Calculated properties

- amorphous In-Zn-O with In:Zn = 1:3, O atom (bonded to 4 Zn at 1.94 to 2.05 Å), undefected host, quenched structure no. 5: r2SCAN with semicore states (remark: such values missed their lab check; a learned potential made the glass; the sign means little, as η is near 1) ¹⁷O C_Q -2.31 MHz